Computed values

crystal; space group; system; theory; remark; result
SnAu8; I4/mmm, No. 139; -; SCAN; doubtful: it includes the strain energy of another functional's geometry; E_f 0.02 eV/atom
Cu4RhTa; F-43m, No. 216; substitutional Fe impurity at the Rh site, 1 in 4; r²SCAN; -; substitutional energy 1.69 eV
TlRuOCl4; C2/m, No. 12; ultrathin sheet, 2 layers; r²SCAN+rVV10; -; average DOS within approximately ±0.2 eV of the Fermi level 0.390 states/eV per atom
Ag6CaSr2 (10-10); P6/mmm, No. 191; 14.1 Å film; r²SCAN; -; theoretical Eg 0.00 eV